Calculated properties

Task: estimate the r2SCAN result for rhombohedral lithium yttrium zirconium nitride (Li₂YZr₂N₄) (space group R-3m).
Answer: K0 170 GPa